First-principles data

At the PBEsol on r2SCAN+rVV10 geometries level, a free-standing (100) film of 6 cation layers cut from polar orthorhombic (Pca21) HfO2 (polar axis c, with 1 NH3 taken up on each face per 25 Å² cell) (remark: not checked against measurements; the bare film is only metastable) shows an energy change from the bare film (per NH3 taken up, negative if favorable) of -1.272 eV.
At the r2SCAN+rVV10 level, a free-standing (100) film of 6 cation layers cut from antipolar orthorhombic (Pbca) Hf0.5Zr0.5O2 (indexed on a 10.0 × 5.2 × 5.1 Å cell, Hf and Zr in alternate planes, with 2 H2O taken up on each face per 27 Å² cell) (remark: this method missed its lab check; the bare film is only metastable) shows an energy change from the bare film (per H2O taken up, negative if favorable) of -1.924 eV.